an isolated pair of neutral Ni and Ga atoms, lowest electronic state found, classical scattering by the repulsive part of the potential, by centre-of-mass energy by scalar-relativistic LDA (remark: not checked against measurements) => diffusion cross-section Q⁽¹⁾ at E = 100 eV 3.49 Å², diffusion cross-section Q⁽¹⁾ at E = 300 eV 2.22 Å², diffusion cross-section Q⁽¹⁾ at E = 1000 eV 1.18 Å², diffusion cross-section Q⁽¹⁾ at E = 3000 eV 0.601 Å²
an isolated pair of neutral Ge and Cd atoms, lowest electronic state found, classical scattering by the repulsive part of the potential, by centre-of-mass energy by scalar-relativistic r2SCAN (remark: not checked against measurements) => diffusion cross-section Q⁽¹⁾ at E = 100 eV 4.48 Å², diffusion cross-section Q⁽¹⁾ at E = 300 eV 2.90 Å², diffusion cross-section Q⁽¹⁾ at E = 1000 eV 1.59 Å², diffusion cross-section Q⁽¹⁾ at E = 3000 eV 0.835 Å²
isolated system of one neutral technetium atom and one neutral antimony atom, collision treated classically, repulsive wall only, lowest state found, as a function of relative translational energy by scalar-relativistic r2SCAN (remark: not checked against measurements) => diffusion cross-section Q⁽¹⁾ at E = 100 eV 5.40 Å², diffusion cross-section Q⁽¹⁾ at E = 300 eV 3.43 Å², diffusion cross-section Q⁽¹⁾ at E = 1000 eV 1.90 Å², diffusion cross-section Q⁽¹⁾ at E = 3000 eV 1.04 Å²
isolated system of one neutral chromium atom and one neutral iridium atom, collision treated classically, repulsive wall only, lowest state found, as a function of relative translational energy by scalar-relativistic PBE0 (remark: not checked against measurements) => diffusion cross-section Q⁽¹⁾ at E = 100 eV 3.99 Å², diffusion cross-section Q⁽¹⁾ at E = 300 eV 2.65 Å², diffusion cross-section Q⁽¹⁾ at E = 1000 eV 1.55 Å², diffusion cross-section Q⁽¹⁾ at E = 3000 eV 0.852 Å²
isolated system of one neutral fluorine atom and one neutral zinc atom, collision treated classically, repulsive wall only, lowest state found, as a function of relative translational energy by scalar-relativistic CCSD(T) (remark: not checked against measurements) => diffusion cross-section Q⁽¹⁾ at E = 100 eV 2.45 Å², diffusion cross-section Q⁽¹⁾ at E = 300 eV 1.40 Å², diffusion cross-section Q⁽¹⁾ at E = 1000 eV 0.665 Å², diffusion cross-section Q⁽¹⁾ at E = 3000 eV 0.306 Å²
isolated system of one neutral helium atom and one neutral lithium atom, collision treated classically, repulsive wall only, lowest state found, as a function of relative translational energy by scalar-relativistic PBE0 (remark: not checked against measurements) => diffusion cross-section Q⁽¹⁾ at E = 100 eV 0.463 Å², diffusion cross-section Q⁽¹⁾ at E = 300 eV 0.137 Å², diffusion cross-section Q⁽¹⁾ at E = 1000 eV 0.0290 Å²
isolated system of one neutral iron atom and one neutral gallium atom, collision treated classically, repulsive wall only, lowest state found, as a function of relative translational energy by scalar-relativistic PBE0 (remark: not checked against measurements) => diffusion cross-section Q⁽¹⁾ at E = 100 eV 3.55 Å², diffusion cross-section Q⁽¹⁾ at E = 300 eV 2.19 Å², diffusion cross-section Q⁽¹⁾ at E = 1000 eV 1.13 Å², diffusion cross-section Q⁽¹⁾ at E = 3000 eV 0.584 Å²
isolated system of one neutral neon atom and one neutral chlorine atom, collision treated classically, repulsive wall only, lowest state found, as a function of relative translational energy by scalar-relativistic CCSD(T) (remark: not checked against measurements; less sure, as one determinant describes the pair poorly) => diffusion cross-section Q⁽¹⁾ at E = 1000 eV 0.601 Å², diffusion cross-section Q⁽¹⁾ at E = 3000 eV 0.238 Å²
an isolated pair of neutral C and Sn atoms, lowest electronic state found, classical scattering by the repulsive part of the potential, by centre-of-mass energy by scalar-relativistic PBE0 (remark: not checked against measurements) => diffusion cross-section Q⁽¹⁾ at E = 100 eV 2.72 Å², diffusion cross-section Q⁽¹⁾ at E = 300 eV 1.56 Å², diffusion cross-section Q⁽¹⁾ at E = 1000 eV 0.758 Å², diffusion cross-section Q⁽¹⁾ at E = 3000 eV 0.330 Å²
isolated system of one neutral arsenic atom and one neutral barium atom, collision treated classically, repulsive wall only, lowest state found, as a function of relative translational energy by scalar-relativistic MP2 (remark: not checked against measurements; less sure, as one determinant describes the pair poorly) => diffusion cross-section Q⁽¹⁾ at E = 100 eV 5.30 Å², diffusion cross-section Q⁽¹⁾ at E = 300 eV 3.24 Å²
isolated system of one neutral hydrogen atom and one neutral iron atom, collision treated classically, repulsive wall only, lowest state found, as a function of relative translational energy by scalar-relativistic Hartree-Fock (remark: not checked against measurements) => diffusion cross-section Q⁽¹⁾ at E = 100 eV 0.757 Å², diffusion cross-section Q⁽¹⁾ at E = 300 eV 0.350 Å², diffusion cross-section Q⁽¹⁾ at E = 1000 eV 0.121 Å², diffusion cross-section Q⁽¹⁾ at E = 3000 eV 0.0347 Å²
isolated system of one neutral neon atom and one neutral tellurium atom, collision treated classically, repulsive wall only, lowest state found, as a function of relative translational energy by scalar-relativistic r2SCAN (remark: not checked against measurements) => diffusion cross-section Q⁽¹⁾ at E = 100 eV 3.44 Å², diffusion cross-section Q⁽¹⁾ at E = 300 eV 2.11 Å², diffusion cross-section Q⁽¹⁾ at E = 1000 eV 1.03 Å², diffusion cross-section Q⁽¹⁾ at E = 3000 eV 0.483 Å²